DFT results

| formula | symmetry | theory | remark | excess enthalpy over a mechanical mixture of P-1 Zr6RuS and P-1 Hf6RuS [meV atom⁻¹] |
|---|---|---|---|---|
| Hf5ZrRuS | P1 | HSE | doubtful: it includes the strain energy of another functional's geometry | 4.842 |